Computed values

Compound  Space group  Case  Functional  Mean nearest-neighbour distance [Å]  Slab thickness d between the centres of the outermost atoms [Å]  Smallest interatomic separation [Å]
orthorhombic Cd5S4Se (100)  Imm2, #44  8.3 Å film  PBEsol  2.486  6.961  2.458